DFT results

According to r2SCAN, the (101) surface of cotunnite-type SrH2 [Pnma] (ending in SrH over H, from the bulk band edges) has an electron affinity (EA) of 0.68 eV.